r2SCAN meta-GGA predicts that BaSr3Ca4Sn4 (space group Pm) has an enthalpy of formation of -0.8 eV atom⁻¹.

DFT-LDA gives InAl4N2P3 (space group R3m) (remark: doubtful: it includes the strain energy of another functional's geometry) an enthalpy of formation of -0.6 eV atom⁻¹.

r2SCAN meta-GGA gives Ag2CuSn (space group Pm) an enthalpy of formation of 0.1 eV atom⁻¹.

DFT (PBEsol) gives NbCo2Ni (space group R-3m) an enthalpy of formation of -0.3 eV atom⁻¹.

PET-OMat-S (machine-learned potential) predicts that Ba2Ca2MnCoN4 (space group Cm) has an enthalpy of formation of -0.7 eV atom⁻¹.

r2SCAN meta-GGA gives V6Pb2O (space group P-3m1) an enthalpy of formation of -0.3 eV atom⁻¹.

r2SCAN+D3(BJ) predicts that a sheet of CuNb2Se6 (space group C2/m) (1 layer) has an enthalpy of formation of -0.6 eV atom⁻¹.

DFT (PBEsol) gives BaGaF5 (space group C2/c) an enthalpy of formation of -3.2 eV atom⁻¹.

r2SCAN+D3(BJ)-ATM predicts that HfZr2AlN (space group Cmcm) has an enthalpy of formation of -1.1 eV atom⁻¹.

r2SCAN meta-GGA predicts that LaP2 (space group Cc) has an enthalpy of formation of -1.3 eV atom⁻¹.

r2SCAN+rVV10 predicts that CoNi2Cu5 (space group R3m) (remark: doubtful: it includes the strain energy of another functional's geometry) has an enthalpy of formation of 0.0 eV atom⁻¹.

HSE06 hybrid DFT gives Fe7InN2 (space group Fm-3m) an enthalpy of formation of 0.1 eV atom⁻¹.